Computed values

reaction ScI3* + Si* → ScI2* + SiI* on Sc/Si-terminated ScSi(010) (axes c < a < b) by r²SCAN+rVV10//rev-vdW-DF2 (remark: the same calculation in rev-vdW-DF2 missed its lab check; no saddle, and the path may rise further) → proposed-path barrier height with the reactants adsorbed far apart as the zero of energy 1.80 eV
amorphous In-Ga-Zn oxide (In:Ga:Zn = 4:2:3), In atom (bonded to 5 O; 2.95 Å from the defect) at an O vacancy holding one H (charge -1; as H on metal; the missing O was bonded to 1 In, 1 Ga and 2 Zn; nearest metals Ga at 1.7 Å, Zn at 1.9 Å, Zn at 1.9 Å, In at 2.6 Å and Ga at 3.2 Å) by DFT-r2SCAN (remark: not checked against measurements; a learned potential made the glass; metals trap two of the electrons, and in HSE06 such forms are almost never as stable as charge +1; without the cell's charged background, about 0.2 eV higher per unit of positive charge; with the core hole its sign may differ) → initial-state indium 1s core-electron binding energy minus its mean value in the film without defects 0.15 eV, In 1s binding energy shift in the initial-state approximation, relative to the same atom without the defect 0.02 eV
gaseous Te(NH2)(OtBu)⁺, doublet, cation of: amido(tert-butoxo)tellurium by ωB97X-D3(BJ) → Hirshfeld charge on Te 0.75 e, total Hirshfeld charge of the coordinated NH2 group 0.12 e, net Hirshfeld charge on the OtBu ligand 0.12 e, Te Hirshfeld spin population 0.66, Hirshfeld spin population of the amido group 0.21, Hirshfeld spin population of the tert-butoxy group 0.13
cubic yttria, N-vacancy pair (N_{O}–Va_{Y}), charge +1, C1 symmetry, local vibrational mode: the 3rd highest of 3 found about its light atoms by PBEsol at r²SCAN's lattice (remark: its lab check passed, but had no case like this; the defect has a further local mode, which wasn't calculated; may lie within the host's longitudinal optical band) → harmonic wavenumber 627 cm-1